Task: estimate the rev-vdW-DF2 result for the reaction Ru(CH<sub>3</sub>)* + O* → Ru(CH<sub>2</sub>)* + OH* on the Ru(0001) surface.
Answer: breaking C-H bond distance at the TS 1.43 Å, TS H···O distance (bond formation) 1.25 Å, magnitude of the TS imaginary frequency with the slab atoms held fixed 1496 cm-1, net charge on the adsorbate at the saddle point (Bader partitioning) -0.83 e and zero-point energy contribution to the forward activation barrier -0.14 eV